Simulation summary

formula & symmetry & case & theory & mean distance from Na to 4 N neighbours (for the defect's Na) [Å] & net spin moment [μB] \\
\hline
wurtzite GaN & P6$_{3}$mc, No. 186 & Na$_{Ga}$, charge -2, C3v symmetry & r2SCAN meta-GGA & 2.190 & 0 \\